Compound, System, Method, Remark, ²⁵Mg Fermi contact term a_iso [MHz], Axial component b of the ²⁵Mg hyperfine tensor (A_∥ = A_iso + 2b) [MHz]
rock-salt magnesium monoxide, "complex of a Ti-on-Mg substitution and a Ga-on-Mg substitution, charge 0, spin 1/2, about C2v symmetry, nucleus: Mg with 6 O at 2.01 to 2.12 Å, 5.0 Å from the atom with the most spin, mean of 2 alike", PBEsol on HSE06 geometries, this charge is never the stable one; the isotropic part lacks core polarization, 0.62, -0.04